First-principles data

C₁₆H₂₂O₈ in #2, at 1 GPa by DD-r2SCANH -> calculated VBM–CBM gap 5.58 eV